Computed values

Calculations on bilayer VSiTe3 with r2SCAN+rVV10 yield a kn of 45.8 GPa/nm, an interfacial shear stiffness of 15.3 GPa/nm and an interlayer gap d_gap (nucleus to nucleus) of 3.415 Å.
With r2SCAN+rVV10, we obtain for bilayer SnF4 (remark: this method failed a lab check: normal stiffness) a kn of 149.9 GPa/nm.
Calculations on bilayer GeBi2Se4 with r2SCAN+rVV10 yield a kn of 36.9 GPa/nm, an interfacial shear stiffness of 9.8 GPa/nm and an interlayer gap d_gap (nucleus to nucleus) of 2.832 Å.
With r2SCAN+rVV10, we obtain for bilayer Pb2As2Te5 a kn of 27.0 GPa/nm, an interfacial shear stiffness of 17.5 GPa/nm and an interlayer gap d_gap (nucleus to nucleus) of 2.826 Å.
Calculations on bilayer AgC2S2O6F6 with r2SCAN+rVV10 (remark: this method failed a lab check: normal stiffness) yield a kn of 49.3 GPa/nm.
With r2SCAN+rVV10, we obtain for bilayer WFeCl5 (remark: this method failed a lab check: normal stiffness) a kn of 51.7 GPa/nm.
With r2SCAN+rVV10, we obtain for bilayer TaFeTe4 a kn of 53.5 GPa/nm, an interfacial shear stiffness of 18.2 GPa/nm and an interlayer gap d_gap (nucleus to nucleus) of 2.815 Å.
With r2SCAN+rVV10, we obtain for bilayer Ta2CS2 a kn of 79.7 GPa/nm, an interfacial shear stiffness of 20.3 GPa/nm and an interlayer gap d_gap (nucleus to nucleus) of 3.058 Å.
Calculations on bilayer ReAg2Cl6 with r2SCAN+rVV10 (remark: this method failed a lab check: normal stiffness) yield a kn of 46.2 GPa/nm.
Calculations on bilayer LuOBr with r2SCAN+rVV10 (remark: this method failed a lab check: normal stiffness) yield a kn of 39.7 GPa/nm.
Calculations on bilayer CrSBr with r2SCAN+rVV10 (remark: this method failed a lab check: normal stiffness) yield a kn of 31.4 GPa/nm.
With r2SCAN+rVV10, we obtain for bilayer Mg(OH)2 (remark: this method failed a lab check: normal stiffness) a kn of 171.6 GPa/nm.
With r2SCAN+rVV10, we obtain for bilayer CrPSe3 a kn of 61.9 GPa/nm, an interfacial shear stiffness of 6.1 GPa/nm and an interlayer gap d_gap (nucleus to nucleus) of 3.165 Å.
Calculations on bilayer CuTe2Br with r2SCAN+rVV10 (remark: this method failed a lab check: normal stiffness) yield a kn of 57.7 GPa/nm.
With r2SCAN+rVV10, we obtain for bilayer PdTe a kn of 157.3 GPa/nm, an interfacial shear stiffness of 46.3 GPa/nm and an interlayer gap d_gap (nucleus to nucleus) of 2.611 Å.
Calculations on bilayer PdAsS with r2SCAN+rVV10 yield a kn of 80.8 GPa/nm, an interfacial shear stiffness of 11.4 GPa/nm and an interlayer gap d_gap (nucleus to nucleus) of 2.561 Å.